Simulation summary

formula & case & functional & remark & result \\
\hline
transition state 2 for aqueous-phase rupture of the Ti–O bond by HF plus H$_{3}$O⁺ in a Ti(OH)$_{2}$F-OTi(OH)$_{3}$ cluster representing TiO$_{2}$ & 3 further explicit waters, etchant at 1 mol/L, its parts already together, a path on which the metal first binds the new group; at this point: H transfer & ωB97M-V/SMD//B3LYP-D4 & - & Ti-O Wiberg bond order (bond to the leaving group) 0.53; central Ti atomic charge (IAO) 1.58 e; IAO partial charge of the leaving oxygen atom -0.78 e \\
gaseous Ni(dmap)⁻ & triplet, anion of: (1-dimethylamino-2-propoxo)nickel & ωB97X-D3(BJ) & a ground state's spin is unsure & Ni–O interatomic distance 1.950 Å; Ni–N interatomic distance 2.146 Å; ∠N–Ni–O 85 deg \\
a-InGaZnO$_{4}$ obtained at a quenching rate of 270 K ps⁻¹ & Zn atom (bonded to 5 O; 3.33 Å from the defect) at an O vacancy holding one H (charge -1; as H on metal; the missing O was bonded to 1 In, 1 Ga and 2 Zn; nearest metals Zn at 1.7 Å, Zn at 1.8 Å, Ga at 1.8 Å, In at 2.6 Å and Zn at 3.3 Å) & r2SCAN meta-GGA & such values missed their lab check; a learned potential made the glass; it may ionize in a larger cell; metals trap two of the electrons, and in HSE06 such forms are almost never as stable as charge +1 & ⁶⁷Zn C_Q 19.3 MHz; η (EFG) 0.88 \\
SiCl$_{2}$I$_{2}$ adsorbed on Si-terminated t-MoSi$_{2}$(112) & - & detailed balance with unit sticking on optB88-vdW//rev-vdW-DF2 & the same calculation in rev-vdW-DF2 missed its lab check on binding energies; an adsorbate has partly split & log10(k$_{des}$/s⁻¹) at 200 °C 5.5; log10(k$_{des}$/s⁻¹) at 300 °C 7.3; log10(k$_{des}$/s⁻¹) at 400 °C 8.5 \\